Pd5TlAs (P4/mmm), +2% uniaxial strain along [100]; PET-OMat-S (machine-learned potential); ΔE vs. the undeformed cell 1.914 meV atom⁻¹; uniaxial stress σ (positive in tension) 1.785 GPa
Ti3V3C2N4 (C2/m, monoclinic), +2.4% biaxial strain in the (001) plane; GFN1-xTB (tight binding); ΔE vs. the undeformed cell 13.40 meV atom⁻¹; average in-plane normal stress (+ tensile, − compressive) 9.372 GPa
Ru5GeSi2 (P2/m, monoclinic), -3% biaxial strain in the (100) plane, other dimensions held; PBE; ΔE vs. the undeformed cell 48.78 meV atom⁻¹; average in-plane normal stress (+ tensile, − compressive) -20.99 GPa
ordered AlP0.5As0.5 (R3m, rhombohedral), +1% biaxial strain in the (0001) plane, other dimensions held; PET-MAD-S 1.6 (machine-learned potential); ΔE vs. the undeformed cell 2.512 meV atom⁻¹; average in-plane normal stress (+ tensile, − compressive) 1.785 GPa
CaCN2 (R-3m), -2.4% uniaxial strain along [11-20]; PET-OMat-S (machine-learned potential); ΔE vs. the undeformed cell 2.114 meV atom⁻¹; uniaxial stress σ (positive in tension) -1.898 GPa
WMoS4 (P-6m2), +1.5% biaxial strain in the (0001) plane; MACE-MPA-0+D3(BJ) (machine-learned potential); ΔE vs. the undeformed cell 8.143 meV atom⁻¹; average in-plane normal stress (+ tensile, − compressive) 4.703 GPa
InGaAlSb3 (P3m1), +2.25% uniaxial strain along [1-100], other dimensions held; HSE06 (remark: doubtful: it includes the strain energy of another functional's geometry); ΔE vs. the undeformed cell 3.028 meV atom⁻¹
ordered Ta0.5Nb0.5Co3 (P4/mmm, tetragonal), -1.6% biaxial strain in the (001) plane; MACE-MPA-0 (machine-learned potential); ΔE vs. the undeformed cell 6.792 meV atom⁻¹; average in-plane normal stress (+ tensile, − compressive) -5.690 GPa
diamond (carbon), +4.5% uniaxial strain along [001], other dimensions held; PBE; ΔE vs. the undeformed cell 36.02 meV atom⁻¹; uniaxial stress σ (positive in tension) 44.52 GPa
CdHgSeTe (P3m1), -0.5% uniaxial strain along [0001]; r2SCAN; ΔE vs. the undeformed cell 0.161 meV atom⁻¹; uniaxial stress σ (positive in tension) -0.270 GPa
AgAl (P-6m2, hexagonal), +0.8% biaxial strain in the (0001) plane; PET-MAD-S 1.6 (machine-learned potential); ΔE vs. the undeformed cell 0.801 meV atom⁻¹; average in-plane normal stress (+ tensile, − compressive) 0.961 GPa
ordered Ge0.5Si2.5N4 (I-4, tetragonal), +4.5% biaxial strain in the (100) plane; PBEsol; ΔE vs. the undeformed cell 43.06 meV atom⁻¹; average in-plane normal stress (+ tensile, − compressive) 15.64 GPa
TiNiGe2 (Pmn2_1, orthorhombic), -1.5% biaxial strain in the (001) plane; SevenNet-l3i5 (machine-learned potential) (remark: doubtful: it relaxed to a cell whose proportions differ from the given one's by over 8%); ΔE vs. the undeformed cell 4.052 meV atom⁻¹; average in-plane normal stress (+ tensile, − compressive) -2.899 GPa
ordered Ta0.5Nb0.5As0.25P0.75 (Pmm2, orthorhombic), +2.4% uniaxial strain along [100], other dimensions held; PET-OMat-S (machine-learned potential); ΔE vs. the undeformed cell 8.834 meV atom⁻¹; uniaxial stress σ (positive in tension) 7.007 GPa
ordered PbZr0.5Ti0.5O3 (Amm2, orthorhombic), -1% uniaxial strain along [100]; SevenNet-l3i5 (machine-learned potential); ΔE vs. the undeformed cell 0.420 meV atom⁻¹; uniaxial stress σ (positive in tension) -0.908 GPa
zinc-blende beryllium monosulfide (F-43m, cubic), -0.75% uniaxial strain along [001]; MACE-MPA-0 (machine-learned potential); ΔE vs. the undeformed cell 0.275 meV atom⁻¹; uniaxial stress σ (positive in tension) -0.816 GPa
Be3B2O6 (P4_2/mnm, tetragonal), -3% uniaxial strain along [100], other dimensions held; PET-OMat-S+D3(BJ) (machine-learned potential); ΔE vs. the undeformed cell 6.721 meV atom⁻¹; uniaxial stress σ (positive in tension) -10.49 GPa
HfZr3O8 (P-4m2), +5.4% shear strain between [110] and [001]; PET-OMat-S (machine-learned potential); ΔE vs. the undeformed cell 1.626 meV atom⁻¹; σ_shear 0.859 GPa
rosiaite-type lead metaantimonate, +0.5% biaxial strain in the (11-20) plane; PBE; ΔE vs. the undeformed cell 0.252 meV atom⁻¹; average in-plane normal stress (+ tensile, − compressive) 0.722 GPa
Mg2ZnO3 (P-6m2, hexagonal), -1.2% uniaxial strain along [1-100]; MACE-MPA-0 (machine-learned potential); ΔE vs. the undeformed cell 0.405 meV atom⁻¹; uniaxial stress σ (positive in tension) -0.928 GPa
24R-carborundum (R3m, rhombohedral), +0.75% uniaxial strain along [11-20]; Vashishta (force field); ΔE vs. the undeformed cell 0.597 meV atom⁻¹; uniaxial stress σ (positive in tension) 2.459 GPa
CdHgAsBr (R3m, rhombohedral), -3.6% uniaxial strain along [0001]; PET-OMat-S+D3(BJ) (machine-learned potential); ΔE vs. the undeformed cell 5.299 meV atom⁻¹; uniaxial stress σ (positive in tension) -1.519 GPa
trigonal tellurium, +3.6% uniaxial strain along [0001]; r2SCAN+rVV10; ΔE vs. the undeformed cell 6.650 meV atom⁻¹; uniaxial stress σ (positive in tension) 1.832 GPa
KNbCl6 (F-43m), +2.4% biaxial strain in the (001) plane, other dimensions held; SevenNet-l3i5+D3(BJ) (machine-learned potential); ΔE vs. the undeformed cell 2.272 meV atom⁻¹; average in-plane normal stress (+ tensile, − compressive) 0.458 GPa
indium monoantimonide-I, -0.5% uniaxial strain along [001]; PBE; ΔE vs. the undeformed cell 0.080 meV atom⁻¹; uniaxial stress σ (positive in tension) -0.153 GPa
ordered SnS1.5Se0.5 (P3m1, trigonal), +1.5% shear strain between [11-20] and [1-100]; PBE+D3(BJ); ΔE vs. the undeformed cell 0.711 meV atom⁻¹; σ_shear 0.656 GPa
ordered In0.5Al0.5N (P3m1, trigonal), -0.75% biaxial strain in the (0001) plane; SevenNet-0 (machine-learned potential); ΔE vs. the undeformed cell 1.549 meV atom⁻¹; average in-plane normal stress (+ tensile, − compressive) -2.519 GPa
Ge2PBr, 2D sheet, +1% biaxial strain in its plane; PET-OMAD-S (machine-learned potential); ΔE vs. the undeformed cell 1.067 meV atom⁻¹; mean in-plane stress (σxx + σyy)/2 (negative in compression) 0.789 N/m
Si5CGe4 (Imm2, orthorhombic), +1.5% biaxial strain in the (001) plane, other dimensions held; MACE-MPA-0 (machine-learned potential); ΔE vs. the undeformed cell 3.987 meV atom⁻¹; average in-plane normal stress (+ tensile, − compressive) 2.133 GPa
YIn2Ga9N12 (P1, triclinic), +3% biaxial strain in the (010) plane, other dimensions held; PBE; ΔE vs. the undeformed cell 23.90 meV atom⁻¹; average in-plane normal stress (+ tensile, − compressive) 9.239 GPa
ordered Sn0.5Si0.5O2 (Cmmm, orthorhombic), +1.5% biaxial strain in the (001) plane; rev-vdW-DF2; ΔE vs. the undeformed cell 5.234 meV atom⁻¹; average in-plane normal stress (+ tensile, − compressive) 5.314 GPa
TiSiO4 (titanium orthosilicate) (C2, monoclinic), +1.5% biaxial strain in the (001) plane; PBEsol; ΔE vs. the undeformed cell 4.304 meV atom⁻¹; average in-plane normal stress (+ tensile, − compressive) 2.398 GPa